Computed values

Calculations on ordered HgS0.5Se0.25Te0.25 (I-4) with GGA-PBEsol yield a computed bandgap of 0.0 eV.